formula, symmetry, method, volume [Å³ per atom]
Bi4O4TeS, "Cmmm, #65", SevenNet-0 (machine-learned potential), 19.4